Computed values

At the PBE+D3 level, ordered Ge$_{0.5}$Si$_{0.5}$C (P$\bar{6}$m2) (shear strain of +1.5% between the [11$\bar{2}$0] and [0001] directions) shows a ΔE vs. the undeformed cell of 0.056 meV per atom and a τ of 0.077 GPa.